DFT results

When orthorhombic Ru-Cu-Al compound RuCu₃Al₈ (C222, No. 21) (+2% biaxial strain in the (010) plane, other dimensions held) is calculated with PET-MAD-S 1.6 (machine-learned potential), the energy relative to the unstrained cell is 8.672 meV/atom and the mean in-plane stress, positive in tension is 4.493 GPa.
When orthorhombic Hf-W-Co compound HfWCo (Fmmm, No. 69) (+1.5% biaxial strain in the (100) plane) is calculated with PBEsol (remark: doubtful), the energy relative to the unstrained cell is 8.026 meV/atom.
When alpha-caesium tin iodide (Pm-3m, No. 221) (+2.4% uniaxial strain along [111]) is calculated with PBEsol, the energy relative to the unstrained cell is 0.941 meV/atom and the uniaxial stress, positive in tension is 0.275 GPa.
We ran GFN1-xTB (tight binding) on monoclinic ordered In₀.₅Ga₀.₅N (Cm, No. 8) (+1.2% biaxial strain in the (010) plane) and found that its energy relative to the unstrained cell is 2.123 meV/atom and its mean in-plane stress, positive in tension is 1.890 GPa.
We ran PBE on orthorhombic NaLiO₈Cl₂ (Amm2, No. 38) (+1.2% biaxial strain in the (100) plane) and found that its energy relative to the unstrained cell is -0.080 meV/atom and its mean in-plane stress, positive in tension is 0.349 GPa.
When In3Sb2As (P3m1) (+2.25% shear strain between [0001] and [11-20]) is calculated with PBE, the energy relative to the unstrained cell is 0.969 meV/atom and the shear stress is 0.403 GPa.
When GaAlO3 (R3c) (+0.75% biaxial strain in the (0001) plane) is calculated with PET-OMat-S+D3(BJ) (machine-learned potential), the energy relative to the unstrained cell is 1.546 meV/atom and the mean in-plane stress, positive in tension is 3.588 GPa.
When hexagonal indium mononitride (+3% biaxial strain in the (0001) plane) is calculated with PBEsol, the energy relative to the unstrained cell is 19.80 meV/atom and the mean in-plane stress, positive in tension is 6.819 GPa.
When Bi2RuFeO6 (R3) (+3.6% uniaxial strain along [0001], other dimensions held) is calculated with MACE-MPA-0 (machine-learned potential) (remark: doubtful: the cells may differ in a second way, such as a distortion that only some of them made, so their differences needn't come from the stated change), the energy relative to the unstrained cell is 2.716 meV/atom and the uniaxial stress, positive in tension is 2.906 GPa.
When monoclinic Mg-Ni compound Mg₄Ni₃ (C2/m, No. 12) (-4.5% biaxial strain in the (001) plane, other dimensions held) is calculated with MACE-MPA-0 (machine-learned potential), the energy relative to the unstrained cell is 32.71 meV/atom and the mean in-plane stress, positive in tension is -7.788 GPa.
When trigonal ordered Ge₀.₇₅Si₀.₂₅ (P-3m1, No. 164) (+2% biaxial strain in the (11-20) plane, other dimensions held) is calculated with Tersoff (force field), the energy relative to the unstrained cell is 10.53 meV/atom and the mean in-plane stress, positive in tension is 3.677 GPa.
When triclinic lithium gallium molybdenum oxide (LiGaMo₂O₈) (P-1, No. 2) (-3.6% biaxial strain in the (010) plane) is calculated with PET-MAD-S 1.6 (machine-learned potential), the energy relative to the unstrained cell is 10.71 meV/atom and the mean in-plane stress, positive in tension is -3.734 GPa.
When face-centered cubic platinum (+2.4% biaxial strain in the (111) plane, other dimensions held) is calculated with PET-OMAD-S (machine-learned potential), the energy relative to the unstrained cell is 27.52 meV/atom and the mean in-plane stress, positive in tension is 11.65 GPa.
When monoclinic nickel monoaluminide (NiAl) (C2/m, No. 12) (+2% biaxial strain in the (010) plane, other dimensions held) is calculated with r2SCAN (remark: doubtful), the energy relative to the unstrained cell is 10.55 meV/atom.
We ran PET-OMAD-S (machine-learned potential) on rutile germanium(IV) oxide (P4₂/mnm, No. 136) (+1.5% uniaxial strain along [001], other dimensions held) and found that its energy relative to the unstrained cell is 3.366 meV/atom and its uniaxial stress, positive in tension is 7.513 GPa.
We ran PBE on rhombohedral indium gallium aluminum nitride (In₅GaAlN₇) (R3m, No. 160) (+1.2% biaxial strain in the (0001) plane) and found that its energy relative to the unstrained cell is 3.408 meV/atom and its mean in-plane stress, positive in tension is 3.104 GPa.
When Al8AsP3Sb4 (R3m) (+3% uniaxial strain along [11-20]) is calculated with SevenNet-0 (machine-learned potential), the energy relative to the unstrained cell is 4.214 meV/atom and the uniaxial stress, positive in tension is 1.780 GPa.
When monoclinic rubidium gallium aluminum oxide (Rb₆GaAlO₆) (Cm, No. 8) (-3.6% biaxial strain in the (001) plane, other dimensions held) is calculated with MACE-MPA-0 (machine-learned potential), the energy relative to the unstrained cell is 13.52 meV/atom and the mean in-plane stress, positive in tension is -3.162 GPa.
We ran PET-MAD-S 1.6 (machine-learned potential) on an ultrathin sheet of carbon (C) (+3% uniaxial strain along a shortest lattice vector, other dimensions held) and found that its energy relative to the unstrained cell is 20.72 meV/atom and its uniaxial stress, positive in tension is 8.252 N/m.
When orthorhombic Fe-Co-Pt compound Fe₃Co₄Pt (Cmmm, No. 65) (+2.4% uniaxial strain along [001], other dimensions held) is calculated with MACE-MPA-0 (machine-learned potential), the energy relative to the unstrained cell is 6.964 meV/atom and the uniaxial stress, positive in tension is 7.473 GPa.
When trigonal gallium aluminum phosphide (Ga₂AlP₃) (P3m1, No. 156) (-0.5% biaxial strain in the (11-20) plane) is calculated with MACE-MPA-0 (machine-learned potential), the energy relative to the unstrained cell is 0.532 meV/atom and the mean in-plane stress, positive in tension is -0.815 GPa.
When Ba2Sb2O5 (P21/c) (+2% biaxial strain in the (001) plane, other dimensions held) is calculated with PBE, the energy relative to the unstrained cell is 5.927 meV/atom and the mean in-plane stress, positive in tension is 2.670 GPa.
When A15 V₃Pt (Pm-3n, No. 223) (-1.5% biaxial strain in the (110) plane) is calculated with SevenNet-0 (machine-learned potential), the energy relative to the unstrained cell is -3.253 meV/atom and the mean in-plane stress, positive in tension is -1.281 GPa.
When WPN3 (Amm2) (+2% biaxial strain in the (010) plane, other dimensions held) is calculated with PBEsol, the energy relative to the unstrained cell is 17.59 meV/atom and the mean in-plane stress, positive in tension is 10.39 GPa.